Simulation summary

Within DFT (LDA), hexagonal C1 Si1 in P$\bar{6}$m2, hexagonal (-1.5% biaxial strain in the (0001) plane, other dimensions held) is found to have an energy relative to the unstrained cell of 14.50 meV/atom and a mean in-plane stress, positive in tension of -12.08 GPa.
Within PET-MAD-S 1.6 (machine-learned potential), KZnSb in P-6m2 (+4.5% biaxial strain in the (0001) plane) is found to have an energy relative to the unstrained cell of 37.26 meV/atom and a mean in-plane stress, positive in tension of 3.835 GPa.
Within PET-OMAD-S (machine-learned potential), zinc-blende AlP in F-43m (+2% uniaxial strain along [111]) is found to have an energy relative to the unstrained cell of 3.494 meV/atom and a uniaxial stress, positive in tension of 2.738 GPa.
In1 P1 (-2% biaxial strain in the (110) plane) was studied in MACE-MPA-0 (machine-learned potential), where its energy relative to the unstrained cell equals 8.217 meV/atom and its mean in-plane stress, positive in tension equals -2.479 GPa.